DFT results

| formula | symmetry | case | method | remark | surface energy σ [J/m^2] | measured |
|---|---|---|---|---|---|---|
| TiTa3N4 | Pm-3m | (100)-oriented surface | r²SCAN | - | 1.25 | - |
| Nb4NiSi | P4/mcc | (201)-oriented surface, non-spin-polarized | r²SCAN | - | 2.69 | - |
| Li4Ca3Ge2N6 | C2/m | (001)-oriented surface | r²SCAN | - | 1.06 | - |
| Sn2GeSi | I-42d | (001)-oriented surface | r²SCAN | may be polar | 0.90 | - |
| RbV3O8 | P21/m | (001)-oriented surface | r²SCAN | - | 0.20 | - |
| SrZnO2 | Pnma | (011) surface | r²SCAN+rVV10 | - | 1.40 | - |
| Hf2NbC | R-3m | (0001)-oriented surface | r²SCAN | - | 2.01 | - |
| HoRh3Ge7 | R-3c | (21-31)-oriented surface | r²SCAN+rVV10 | - | 1.43 | - |
| HfZn | Pm-3m | (221) surface | r²SCAN+rVV10 | - | 2.34 | - |
| Hf9Mo4Co | P63/mmc | (11-20)-oriented surface, non-spin-polarized | r²SCAN | - | 2.32 | - |
| Ag2ZnSiO4 | Pc | (100)-oriented surface | r²SCAN | may be polar | 0.83 | - |
| monocalcium gallate | Pna21 | (110)-oriented surface | r²SCAN | may be polar | 1.31 | - |
| ZnSnBi2 | I-42d | (103)-oriented surface | r²SCAN+rVV10 | - | 0.58 | - |
| BaPd3Sn2 | P6mm | (10-11) surface | r²SCAN | - | 0.67 | - |
| Th2Al2C3 | Pnnm | (210)-oriented surface | GGA-PBEsol | - | 1.55 | - |
| Hf2Co | Fd-3m | (331)-oriented surface, non-spin-polarized | r²SCAN | - | 2.09 | - |
| Zr4NiCu | I422 | (211)-oriented surface, non-spin-polarized | r²SCAN | - | 1.78 | - |
| ScAl2B6 | P6/mmm | (0001)-oriented surface | r²SCAN | - | 1.61 | - |
| CsSbS2 | P21/c | (102)-oriented surface | r²SCAN+rVV10 | - | 0.28 | - |
| TaNb4C4 | C2/m | (001)-oriented surface | r²SCAN+rVV10 | - | 2.70 | - |
| yavapaiite-type BaHf(PO4)2 | - | (001)-oriented surface | r²SCAN | - | 0.74 | - |
| indium monoarsenide | P42/mnm | (110)-oriented surface | r²SCAN+rVV10 | perhaps lowered by a distortion | 0.60 | InAs (F-43m): surface energy 0.43 J/m² (single crystal, (110) face, indentation) |
| CaGa6Te10 | C2 | (100)-oriented surface | r²SCAN+rVV10 | - | 0.69 | - |
| barium indium oxide | Ima2 | (110)-oriented surface | r²SCAN | - | 0.99 | - |
| La3SnO | Pm-3m | (100)-oriented surface | r²SCAN+rVV10 | - | 0.99 | - |
| Pb2Sn2As3 | R-3m | (0001) surface | r²SCAN+rVV10 | - | 0.54 | - |
| CsAs2Te4 | P-1 | (010)-oriented surface | r²SCAN+rVV10 | - | 0.16 | - |
| dimorphite (tetraarsenic trisulfide) | Pnma | (111)-oriented surface | r²SCAN+rVV10 | - | 0.17 | - |
| LiHfAu4 | C2/m | (10-1) surface | r²SCAN | - | 1.17 | - |
| Fe2Ni3 | C2/m | (110)-oriented surface | r²SCAN | - | 2.53 | - |
| distrontium cerium oxide | Pbam | (111)-oriented surface | r²SCAN+rVV10 | - | 1.07 | - |
| SnGeO4 | Cmmm | (331)-oriented surface | r²SCAN | - | 1.40 | - |